Simulation summary

With B3LYP-D4/C-PCM with no outer waters, we obtain for [Co(C5H7O2)(OH)(H2O)2] dissolved in water (trigonal bipyramidal, quartet, ligand bound by 2 carbonyl O; ligand, in any protonation state: acetylacetonate) a shortest bond length from Co to the ligand's carbonyl O of 2.004 Å, a longest bond length from Co to the ligand's carbonyl O of 2.024 Å, a Co–OH distance of 1.921 Å, a shortest Co–OH2 bond length of 2.105 Å and a largest Co–Ow bond distance of 2.292 Å.